Simulation summary

At the r2SCAN level, LaPdPO in P4/nmm shows a La-site V$_{zz}$ of 8.62 ×10²¹ V/m², an electric field gradient asymmetry η at the lanthanum nucleus of 0.00, a magnitude of the La quadrupole coupling constant of 42.9 MHz, a max. NQR freq. (La) of 9.20 MHz, a P-site V$_{zz}$ of 0.21 ×10²¹ V/m² and an electric field gradient asymmetry η at the phosphorus nucleus of 0.00.
According to r2SCAN, Ca$_{2}$PdNbO$_{6}$ in P2$_{1}$/m has a Nb-site V$_{zz}$ of -5.96 ×10²¹ V/m², an electric field gradient asymmetry η at the niobium nucleus of 0.61, a magnitude of the Nb quadrupole coupling constant of 46.2 MHz and a max. NQR freq. (Nb) of 7.46 MHz.
According to r2SCAN, Y$_{3}$CoSi$_{2}$ in Pnma has a Co-site V$_{zz}$ of 6.01 ×10²¹ V/m², an electric field gradient asymmetry η at the cobalt nucleus of 0.57, a magnitude of the Co quadrupole coupling constant of 61.1 MHz and a max. NQR freq. (Co) of 12.6 MHz.
According to r2SCAN, La4PNS2 in P2/m has a P-site V$_{zz}$ of 0.42 ×10²¹ V/m², an electric field gradient asymmetry η at the phosphorus nucleus of 0.42, a N-site V$_{zz}$ of -0.28 ×10²¹ V/m², an electric field gradient asymmetry η at the nitrogen nucleus of 0.66, a magnitude of the N quadrupole coupling constant of 0.140 MHz and a max. NQR freq. (N) of 0.128 MHz.
At the r2SCAN+rVV10 level, hexagonal Bi2Ge2Te5 in P-3m1 shows a Bi-site V$_{zz}$ of 6.71 ×10²¹ V/m², an electric field gradient asymmetry η at the bismuth nucleus of 0.00, a magnitude of the Bi quadrupole coupling constant of 68.5 MHz, a max. NQR freq. (Bi) of 11.4 MHz, a Ge-site V$_{zz}$ of -1.86 ×10²¹ V/m² and an electric field gradient asymmetry η at the germanium nucleus of 0.00.
According to r2SCAN+rVV10, Ag$_{5}$InCl$_{12}$ in P$\bar{1}$ has an In-site V$_{zz}$ of 7.33 ×10²¹ V/m², an electric field gradient asymmetry η at the indium nucleus of 0.10, a magnitude of the In quadrupole coupling constant of 137 MHz and a max. NQR freq. (In) of 22.8 MHz.
At the r2SCAN level, MnNiRh$_{2}$ in I$\bar{4}$m2 shows a Mn-site V$_{zz}$ of 0.41 ×10²¹ V/m², an electric field gradient asymmetry η at the manganese nucleus of 0.00, a magnitude of the Mn quadrupole coupling constant of 3.29 MHz, a max. NQR freq. (Mn) of 0.987 MHz, a Ni-site V$_{zz}$ of 0.42 ×10²¹ V/m² and an electric field gradient asymmetry η at the nickel nucleus of 0.00.
At the r2SCAN level, Ba$_{3}$GaSn$_{2}$O$_{9}$ in P$\bar{3}$m1 shows a Ga-site V$_{zz}$ of 0.06 ×10²¹ V/m², an electric field gradient asymmetry η at the gallium nucleus of 0.00, a magnitude of the Ga quadrupole coupling constant of 0.247 MHz, a max. NQR freq. (Ga) of 0.123 MHz, a Sn-site V$_{zz}$ of -0.15 ×10²¹ V/m² and an electric field gradient asymmetry η at the tin nucleus of 0.00.